| Formula | Space group | System | Theory | Result |
|---|---|---|---|---|
| orthorhombic Si4TiZr | Amm2, no. 38 | neutral Zr on the Ti site, supercell size: 30 atoms | PBEsol | electronic density of states near the Fermi level (within about 0.4 eV) 0.266 states/eV per atom |
| orthorhombic CrN3Ti2 | Immm, no. 71 | - | PBE | electronic density of states near the Fermi level (within about 0.4 eV) 0.386 states/eV per atom; spin polarization ratio near the Fermi energy -14.60 %; maximum spin magnetic moment on a single atom 2.112 μ_B |
| rhombohedral CHf2N | R-3m, no. 166 | neutral N self-interstitial, supercell size: 28 atoms | PBE | electronic density of states near the Fermi level (within about 0.4 eV) 0.205 states/eV per atom |
| rhombohedral AuInO2 | R-3m, no. 166 | N-for-O substitution, 25% N substitution | PBEsol | electronic density of states near the Fermi level (within about 0.4 eV) 0.453 states/eV per atom |
| trigonal Al3Ga3N5P | P3m1, no. 156 | C-for-N substitution (site 3 of 5), 1 out of 15 | PBEsol | electronic density of states near the Fermi level (within about 0.4 eV) 0.039 states/eV per atom |
| tetragonal CuO4Sn3 | P4mm, no. 99 | Li-for-Cu substitution, 1 out of 4 | LDA | electronic density of states near the Fermi level (within about 0.4 eV) 0.196 states/eV per atom |
| trigonal HfSe4Ta | P-3m1, no. 164 | neutral vacant Hf site, supercell size: 24 atoms | r2SCAN+D3(BJ) | electronic density of states near the Fermi level (within about 0.4 eV) 0.586 states/eV per atom |
| orthorhombic SiTi | Cmmm, no. 65 | neutral interstitial H, supercell size: 32 atoms | PBEsol | electronic density of states near the Fermi level (within about 0.4 eV) 0.577 states/eV per atom |